Simulation summary

## pair of neutral H and Sn atoms in vacuum, lowest electronic state found, classical scattering by the repulsive part of the potential, by centre-of-mass energy
scalar-relativistic ωB97M-V results
remark: not checked against measurements
momentum-transport cross section for collisions at 100 eV: 1.14 Å²
momentum-transport cross section for collisions at 300 eV: 0.539 Å²
momentum-transport cross section for collisions at 1000 eV: 0.200 Å²
momentum-transport cross section for collisions at 3000 eV: 0.0640 Å²

## an isolated pair of neutral Cu and Cs atoms, lowest electronic state found, classical scattering by the repulsive part of the potential, by centre-of-mass energy
scalar-relativistic r2SCAN results
remark: not checked against measurements
momentum-transport cross section for collisions at 100 eV: 4.40 Å²
momentum-transport cross section for collisions at 300 eV: 2.82 Å²
momentum-transport cross section for collisions at 1000 eV: 1.60 Å²
momentum-transport cross section for collisions at 3000 eV: 0.843 Å²